DFT results

- monoclinic Ga3InTe10 (space group Cm, no. 8): rev-vdW-DF2 ΔE_mix vs. Cmc21 Ga2Te5 and Cmc21 In2Te5 4.358 meV atom⁻¹
- hexagonal BiGa5Sr5 (space group P-6m2, no. 187), neutral vacancy on the Sr sublattice (V(Sr)) (5-fold site), 33-atom simulation cell: SG4 electronic density of states near the Fermi level (within about 0.4 eV) 0.367 states/eV per atom
- Cd2HgZnTe4 (space group P-42m): HSE06 hybrid DFT calculated maximum gap around the Fermi energy 1.221 eV, calculated gap between the highest occupied and lowest unoccupied levels 1.221 eV
- tetragonal InCuSiTe4 (space group I-4, no. 82), Co replacing Cu (Co(Cu)), substituted fraction x = 1/5: GAM (remark: doubtful: it includes the strain energy of another functional's geometry) substitution energy E_sub 1.13 eV
- tetragonal HfNiAs2 (space group P4/nmm, no. 129), (100) surface, thickness t = 9.5 Å: r²SCAN+rVV10 surface energy σ 1.54 J/m²
- orthorhombic TlRb2Br3 (space group Immm, no. 71), (001) surface, thickness t = 7.2 Å: TASK (remark: doubtful) calculated minimum vertical band gap 5.387 eV
- tetragonal CuSc4Mg3 (space group P4/mmm, no. 123), neutral vacancy on the Mg sublattice (V(Mg)) (12-fold site), pure-element reservoirs, 32-atom supercell: r2SCAN meta-GGA E_f 1.92 eV
- K3TaSeTe3 (space group R3m), Nb substituting for Ta, 1 in 4: TASK calculated maximum gap around the Fermi energy 2.011 eV, calculated gap between the highest occupied and lowest unoccupied levels 2.011 eV
- tetragonal InBN2 (space group I-42d, no. 122): GGA-PBEsol single-crystal elastic constant C33 251.0 GPa, single-crystal elastic constant C44 174.4 GPa, Poisson's ratio from the Hill-averaged bulk and shear moduli 0.271, polycrystalline P-wave velocity 7.699 km/s, polycrystalline transverse sound velocity 4.313 km/s, ΘD (elastic) 674.3 K
- rhombohedral InAu3Mg4 (space group R-3m, no. 166): vdW-DF-C09 (remark: doubtful: it includes the strain energy of another functional's geometry) heat of formation -0.49 eV/atom
- Ir2PdGa3 (space group P4/mmm), (110) surface, 10.3 Å film: r2SCAN meta-GGA E_vac − EF 4.97 eV
- monoclinic WNbSe4 (space group Pm, no. 6): r²SCAN-L electronic density of states near the Fermi level (within about 0.4 eV) 0.460 states/eV per atom